DFT results

compound & case & theory & remark & result \\
\hline
a-InGaZnO4 obtained at a quenching rate of 270 K ps⁻¹ & H atom (neighbours Zn at 1.74 Å (which has 4 O), In at 2.06 Å (5 O); nearest O at 2.33 and 2.42 Å) with the most spin in its sphere at interstitial H (charge 0; as H on metal; nearest metals Zn at 1.7 Å, In at 2.1 Å, Ga at 2.7 Å, Zn at 2.8 Å and Ga at 3.0 Å) & r2SCAN meta-GGA & a learned potential made the glass; the structure isn't a minimum in HSE06; this form is never the stable one in HSE06 & local s spin magnetization inside the PAW sphere 0.185 electrons \\
gas-phase reaction ZrCl3(NiPr2) → ZrCl3 + NiPr2 & - & a collision-limit estimate on ωB97M-V//PBE0-D3(BJ) & not checked against measurements & log10(k∞,max/s⁻¹) at 200 °C -22.0; log10(k∞,max/s⁻¹) at 300 °C -14.7; log10(k∞,max/s⁻¹) at 400 °C -9.5 \\
a-InGaZnO (In:Ga:Zn = 3:1:2) & Zn atom (bonded to 4 O; 3.54 Å from the defect) at interstitial H (charge +1; as a hydroxyl; nearest metals In at 2.4 Å, In at 2.6 Å, In at 2.8 Å, In at 2.9 Å and In at 3.4 Å) & HSE06 on r2SCAN geometries & such values missed their lab check; a learned potential made the glass & zinc-67 quadrupolar coupling C_Q 37.9 MHz \\
diamond cubic silicon & pair made of a substitutional B impurity and Mn in an interstitial position, charge +1, spin 5/2, about C3v symmetry, nucleus: Si with 4 Si at 2.35 to 2.36 Å, 4.64 Å from the atom with the most spin, mean of 3 alike & DD-PBE0 on HSE06 geometries & the isotropic part lacks core polarization & A_iso(²⁹Si) -1.95 MHz; anisotropic part b of the silicon-29 hyperfine interaction (where A∥ = a + 2b) -0.33 MHz \\
rutile TiO2 with 1 Ti replaced by La and 1 interstitial lithium in a supercell of 8 formula units & lowest arrangement found, stress-free, space group P1, the ideal rutile cell's axes a ≤ b, single domain at 0 K and fixed strain & r2SCAN+rVV10 with PBEsol's Born charges and ε∞ & this method missed its lab check; the rutile cell is partly reconstructed; the cell is polar, so this may be a frozen ferroelectric's response; undoped rutile TiO2 comes out much too soft & minimum eigenvalue of the total (electronic + ionic) dielectric tensor 14.9; middle eigenvalue of ε_static 40.7; ε_static (largest eigenvalue) 54.9 \\
elementary step RuF* → Ru* + F* on Ru(0001) in the presence of 5.9 preadsorbed N* per nm² & 1.02 nm² cell & RPBE//rev-vdW-DF2 & this method puts whole depositions too far uphill & ΔE of reaction with adsorbates at infinite separation 0.89 eV \\
gas-phase electron-impact dissociative ionization Co(O)H2 + e⁻ → CoH2⁺ (rearranged) + O + 2e⁻ & - & CCSD(T)//ωB97X-D3(BJ) & not checked against measurements; some of this molecule's thresholds have a large triples correction; spin-contaminated; a species has a lower, rearranged form; the neutral has a lower form & thermochemical onset at 0 K 10.81 eV \\
polar orthorhombic (Pca21) HfO2 with Yb on 18.8% of the cation sites and compensating vacancies on 4.69% of the O sites & stress-free, one quasi-random Hf26Yb6O61 cell & r2SCAN+rVV10 & the polar phase is strongly distorted; a more distorted form of the stress-free polar phase is lower & mean BEC of Yb 3.84 e; mean BEC of Hf 5.10 e; mean BEC of O -2.55 e \\